DFT results

Crystal & Symmetry & Functional & Result \\
\hline
HfRuIrZn & Pmmm & r2SCAN meta-GGA & shear modulus G 78.7 GPa; Young's modulus (Y) 210 GPa; Poisson coefficient 0.34; mass density 14.7 g/cm³; bulk modulus 215 GPa; universal elastic anisotropy index 1.5 \\
MgPt5P & #123 & r2SCAN meta-GGA & minimum Pt–P interatomic distance 2.43 Å; minimum Mg–Pt interatomic distance 2.76 Å \\
La4AgSnO & Cmcm & r2SCAN meta-GGA & atomic volume 29.0 Å³ per atom \\
MgCdP2O7 & #5 & r2SCAN meta-GGA & EFG Vzz (P) 6.29 ×10²¹ V/m²; asymmetry parameter of the electric field gradient at P 0.18 \\